Calculated properties

1. WMn2Ga in Fm-3m, no. 225, (1 1 0)-oriented surface, thickness t = 8.3 Å: mBEEF (remark: doubtful: it includes the strain energy of another functional's geometry) surface formation energy 1.70 J/m2
2. Ta3Mo in P2_1/m, no. 11, (0 1 0)-oriented surface, thickness t = 4.6 Å: EAM (force field) surface formation energy 2.05 J/m2
3. MoNi2Zn in P4/mmm, (110) surface, 7.4 Å film: BEEF-vdW (remark: doubtful: it includes the strain energy of another functional's geometry) surface formation energy 2.10 J/m2
4. AgBi2O3F in P2_1/m, no. 11, (0 1 0)-oriented surface, thickness t = 7.1 Å: HSE06 surface formation energy 0.24 J/m2
5. In5NP3As in Cm, no. 8, (0 1 0)-oriented surface, thickness t = 4.0 Å: LDA (remark: doubtful: it includes the strain energy of another functional's geometry) surface formation energy 0.62 J/m2
6. Ba2MgSn6 in P-3m1, no. 164, (11-20)-oriented surface, thickness t = 13.9 Å: PBEsol surface formation energy 0.60 J/m2
7. In5N2PAs2 in R3m, no. 160, (11-20)-oriented surface, thickness t = 3.9 Å: HSE06 (remark: doubtful: it includes the strain energy of another functional's geometry) surface formation energy 0.29 J/m2
8. InGaNAs in P3m1, no. 156, (11-20)-oriented surface, thickness t = 7.5 Å: WC (remark: doubtful: it includes the strain energy of another functional's geometry) surface formation energy 0.61 J/m2
9. Zr2RuGe2 in P4/mbm, no. 127, (1 0 0)-oriented surface, thickness t = 6.4 Å: HSE06 (remark: doubtful: it includes the strain energy of another functional's geometry) surface formation energy 2.14 J/m2
10. Sc3As2S in Immm, (010) surface, 10.7 Å film: PET-MAD-S 1.6 (machine-learned potential) surface formation energy 0.72 J/m2
11. RhNiAl2 in Fm-3m, no. 225, (1 1 0)-oriented surface, thickness t = 16.6 Å: r2SCAN surface formation energy 1.67 J/m2
12. CaCu2Ge in P63/mmc, (10-10) surface, 10.7 Å film: LDA (remark: doubtful: it includes the strain energy of another functional's geometry) surface formation energy 1.43 J/m2
13. Ag2HgSiSe3Te in Cm, (010) surface, 16.7 Å film: PBEsol surface formation energy 0.28 J/m2
14. Y3AgAl3Ge2 in P-62m, no. 189, (10-10)-oriented surface, thickness t = 18.1 Å: vdW-DF-cx (remark: doubtful: it includes the strain energy of another functional's geometry) surface formation energy 1.38 J/m2
15. Cs2RbI3 in Immm, no. 71, (1 0 0)-oriented surface, thickness t = 8.0 Å: SevenNet-0 (machine-learned potential) surface formation energy 0.12 J/m2
16. V5Cr in Cmmm, no. 65, (1 0 0)-oriented surface, thickness t = 10.4 Å: PET-OMat-S (machine-learned potential) surface formation energy 2.52 J/m2